Computed values

Calculations on Y3Co2Ni7 (No. 166) with r2SCAN+SOC yield a cobalt orbital moment m_orb for S ∥ c of 0.138 μ_B and a cobalt orbital moment m_orb for S ∥ a of 0.076 μ_B. Calculations on Sr3La2UAs6 (No. 12) with r2SCAN+rVV10 yield a shortest U–As distance of 2.79 angstrom, a shortest La–As distance of 3.05 angstrom and a shortest Sr–As distance of 3.11 angstrom. With r²SCAN, we obtain for LaIr6Ge3Si (P-6m2) a 5d-projected electron count per La site in the occupied bands of 2.3, a band center ε_5d − EF of occupied La states of -3.42 eV, a 4f-projected electron count per La site in the occupied bands of 0.2, a band center ε_4f − EF of occupied La states of -2.15 eV, a 5d-projected electron count per Ir site in the occupied bands of 8.0 and a band center ε_5d − EF of occupied Ir states of -3.29 eV. Calculations on Mn2CoPd9 (No. 123) with r²SCAN yield a magnetization of 0.88 T and a spin polarization ratio at the Fermi level of -49 %. With r²SCAN, we obtain for Nb3CuC (No. 63) an absorption cross section per particle volume (C_abs/V) for a small sphere immersed in water, 400 to 700 nm of 14 μm²/μm³ and an absorption cross section per particle volume (C_abs/V) for a small sphere immersed in water, 700 to 1350 nm of 4.2 μm²/μm³. Calculations on C10H11ClO3 (No. 9) with r2SCAN+rVV10 yield a formation energy of -0.26 eV atom⁻¹. With r²SCAN, we obtain for MgAgZnAl2 (I4mm) an average volume per atom of 18.1 Å3/atom. Calculations on Mn13Cr3O32 (C2/m) with r2SCAN+U yield a formation energy of -1.77 eV atom⁻¹. Calculations on Tl3ThF7 (No. 8) with r²SCAN yield an electron band mass of 1.10 m₀. With r²SCAN, we obtain for LaRu2P2 (No. 139) a wavelength of the dip in reflectivity of 570 nm and a dip reflectance of 42 %. Calculations on GdRhCl6 (C2) with r2SCAN+rVV10 yield a shortest Rh–Cl distance of 2.36 angstrom and a shortest Gd–Cl distance of 2.66 angstrom. With r2SCAN+U, we obtain for Rb2NiRhF6 (No. 139) a shortest Ni–F distance of 2.00 angstrom, a shortest Rh–F distance of 2.02 angstrom and a shortest Rb–F distance of 2.93 angstrom. With r²SCAN, we obtain for RbK2Zn2F7 (No. 139) an energy separation ΔE to the next valence band of 0.00 eV. Calculations on Sn2OF2 (C2/m) with r2SCAN+rVV10 yield an elastic tensor component C11 of 61.3 GPa, an elastic tensor component C12 of 6.6 GPa, an elastic tensor component C13 of 31.6 GPa, an elastic tensor component C22 of 39.3 GPa, an elastic tensor component C23 of 9.6 GPa and an elastic tensor component C33 of 51.7 GPa. Calculations on LiBaPu2Br8 (No. 10) with r2SCAN+rVV10 yield a calculated fundamental gap including spin–orbit effects of 0.00 eV. With r2SCAN+U, we obtain for Mg6CoVO8 (P4/mmm) an ab-plane hole mass of 2.7 m₀. Calculations on C6H14N4S2 (No. 2) with r2SCAN+rVV10 yield a formation energy of -0.13 eV atom⁻¹. Calculations on YMgPd4Zn2 (No. 166) with r²SCAN yield a 4d-projected electron count per Y site in the occupied bands of 2.1, a band center ε_4d − EF of occupied Y states of -2.86 eV, a 4d-projected electron count per Pd site in the occupied bands of 9.5, a band center ε_4d − EF of occupied Pd states of -3.29 eV, a 3d-projected electron count per Zn site in the occupied bands of 10 and a band center ε_3d − EF of occupied Zn states of -7.34 eV. Calculations on ordered Ba0.5Sr0.5In3 (No. 25) with r²SCAN yield a formation energy of -0.46 eV atom⁻¹. With r²SCAN, we obtain for 99Ru Mössbauer spectroscopy of Ba3RuO6 (No. 14) a Ru isomer shift δ (vs. Ru metal) of 0.32 mm/s, a Ru quadrupole coupling constant of -0.86 mm/s, an electric field gradient Vzz at Ru of -11.1 ×10²¹ V/m² and a Ru quadrupolar asymmetry parameter ηQ of 0.05. Calculations on Ag2Ni2AsO6 (No. 12) with r2SCAN+U yield an avg. Bader charge (Ag) of 0.70 e, an avg. Bader charge (Ni) of 1.36 e, an avg. Bader charge (As) of 2.79 e and an avg. Bader charge (O) of -1.15 e. Calculations on CsK2FeCl5 (No. 140) with r2SCAN+U+rVV10 shifted to the HSE06 gap yield an ordinary index no at 589 nm (E ⊥ c) of 1.68 and a RI at 589 nm (along c) of 1.69. With r²SCAN, we obtain for Ca2PtInO6 (P21/c) a B/G ratio of 2.50, a longitudinal elastic wave velocity (vl) of 6.10 km/s, a transverse wave speed cT of 3.12 km/s, a vm of 3.49 km/s, a ΘD of 451 K and an amorphous limit of the lattice thermal conductivity of 1.3 W/(m K). Calculations on Cs3ZnH5 (I4/mcm) with r²SCAN yield a formation energy of -0.33 eV atom⁻¹. With r²SCAN, we obtain for AgZnPdF6 (No. 15) a largest local spin moment inside an integration sphere of 0.64 μ_B. With r²SCAN, we obtain for V3Cr (No. 166) an average spin moment ms per Cr site including the moments it induces of 1.23 μ_B. With r2SCAN+rVV10, we obtain for KNa2NpI6 (R3) an ab-plane hole mass of 27 m₀ and a hole eff. mass (c direction) of 5.3 m₀. Calculations on Sr3Ir2O7 (P2/c) with r²SCAN yield an electron band mass of 5.30 m₀. With r²SCAN, we obtain for Cs3La(N3)6 (No. 2) a conduction-band density-of-states effective mass of 16 m₀, a NC (300 K) of 1.6e+21 per cm³, an energy difference between the first and second conduction bands of 0.00 eV, a hole effective mass mh* of 16 m₀, a valence-band density-of-states effective mass of 10 m₀ and an effective DOS Nv (T = 300 K) of 8.3e+20 per cm³. With r2SCAN+SOC, we obtain for MoMnGaC (No. 187) a magnetocrystalline anisotropy K of -0.37 MJ/m³ and a magnetic anisotropy energy (MAE) of -0.11 meV per magnetic atom. With r²SCAN, we obtain for V6FeRu5 (No. 71) an avg. Bader charge (V) of 1.05 e, an avg. Bader charge (Fe) of -0.38 e and an avg. Bader charge (Ru) of -1.19 e. Calculations on Tl4ZnCl6 (Cc) with r2SCAN+rVV10 yield an average Bader volume per Tl atom of 30.8 Å^3, an average Bader volume per Zn atom of 11.6 Å^3 and an average Bader volume per Cl atom of 30.0 Å^3.